{"compound": "LaGaO3 (120) (orthorhombic perovskite structure) covered by In (101)", "method": "r²SCAN+rVV10", "spacing [Å]": 2.06}
{"compound": "Sr-terminated SrZrO3 (101) (orthorhombic perovskite structure) covered by Na (110)", "method": "r²SCAN+rVV10", "spacing [Å]": 2.69}
{"compound": "ZnF2 (110) (rutile structure) covered by Al (001)", "method": "r²SCAN+rVV10", "spacing [Å]": 1.92}
{"compound": "PdSi (011) (MnP structure) covered by Sc (0001)", "method": "r²SCAN+rVV10", "spacing [Å]": 1.57}
{"compound": "SrF2 (110) (fluorite structure) covered by CoAl (110)", "method": "r²SCAN+rVV10", "spacing [Å]": 2.24}
{"compound": "Os(0001) on YTaO4(010) (M′-fergusonite structure)", "method": "r²SCAN+rVV10", "spacing [Å]": 2.13}
{"compound": "Cu(001) on C(0001) (graphite structure)", "method": "r²SCAN+rVV10", "spacing [Å]": 3.36}
{"compound": "In(101) on CaMoO4(112) (scheelite structure)", "method": "r²SCAN+rVV10", "spacing [Å]": 1.94}